Calculated properties

Compound, Symmetry, Case, Functional, Remark, Result
In₂Ga₃As₂Bi₃, "Imm2, no. 44", +1.5% biaxial strain parallel to (001), SevenNet-0 (machine-learned potential), -, energy relative to the unstrained structure 1.816 meV/atom; average in-plane stress (tensile positive) 0.607 GPa
Sc₂Ca₃O₇, "I4/mmm, no. 139", constrained to the Ba₃Sc₂O₇ lattice, WC, "doubtful: the average over energy may be far from the value at the Fermi level itself, and can even change the other way", density of states within about 0.4 eV of the Fermi energy 0.955 states/eV per atom
Au3Li4, Immm, -, r2SCAN, -, density of states within about 0.2 eV of the Fermi energy 0.257 states/eV per atom
CuAu₃Re, "C2/c, no. 15", -, PBEsol, -, magnetization M 0.26 μB/atom